{"compound": "beta-Ga2O3", "space_group": "C2/m", "system": "complex of a Zr substitutional on Ga and a missing Ga atom (Zr_Ga–v_Ga), on two Ga sites with 4 and 6 O neighbours (mean bond lengths 1.84 and 2.00 Å, respectively), total moment 1 μB at q = -1 and 0 μB at q = -2, metastable geometry at q = -1 and -2", "method": "DD-r2SCAN", "remark": "one charge is never the lowest (negative U); the host also self-traps holes; such values missed their lab check", "vertical optical emission energy, defect to valence band, charge -2 before capture [eV]": 1.61, "vertical photoionization energy for hole emission from charge state -1 [eV]": 4.31}
{"compound": "pristine Rh(111) slab", "system": "band of the C-C stretch of CH bonded to two C and Rh (mixed with the bend of CH bonded to two C and Rh; skeletal bend at CH bonded to two C and Rh; the 3rd highest in wavenumber of 3 such; one mode per cell) at the reacting site after the step RuCp2 → Ru(C5H5)* + C5H5*, computational cell 1.0 nm² in area", "method": "rev-vdW-DF2", "remark": "such values missed their lab check in r2SCAN+rVV10; the product may have lower forms", "harm. freq. [cm-1]": 911}
{"compound": "tetragonal SiO2", "space_group": "P41212", "system": "low cristobalite, (011)[100] shear, all other stress components relaxed", "method": "r²SCAN", "remark": "on a k-mesh that may miss the band edges", "calculated band-gap energy under 38.5% shear deformation [eV]": 4.93, "calculated band-gap energy under 42% shear deformation [eV]": 4.63, "calculated band-gap energy under 45.5% shear deformation [eV]": 4.31, "calculated band-gap energy under 47.2% shear deformation [eV]": 4.15}
{"compound": "amorphous InGaZnO4 with 6.9 OH per nm²", "system": "C atom (in C2H7GaNO; bonded to 3 H and N; one of 2 alike) of the adsorbed product of the step O-Ga(NMe2)2* + H2O → O-Ga(NMe2)(OH)* + HNMe2 (earlier: Ga(NMe2)3 monomer binds at O-H and loses NMe2 as HNMe2), coverage 0.86 per nm²", "method": "HSE06 ΔSCF on r2SCAN+rVV10 geometries", "remark": "its lab check passed, but had no case like this; one small patch, and a learned potential made the glass; the surface is metastable, as it has a lower form; the product may have lower forms", "BE(C 1s) relative to E_vac of the surface prior to adsorption (single-line experimental calibration) [eV]": 290.98}